DFT results

Q: What does HSE06 give for C substituting for O adjacent to Lu substituting for Hf in baddeleyite-type hafnium oxide (charge +2, spin 1/2, on the O site with 3 Hf at a mean 2.08 Å, about C1 symmetry, nucleus: Hf with 7 O at 2.08 to 2.20 Å, 2.91 Å from the atom with the most spin) (remark: the isotropic part lacks core polarization)?
A: The principal ¹⁷⁷Hf hyperfine value (smallest in size) is 17.4 MHz, the principal ¹⁷⁷Hf hyperfine value (middle in size) is 17.6 MHz and the principal ¹⁷⁷Hf hyperfine value (largest in size) is 23.8 MHz.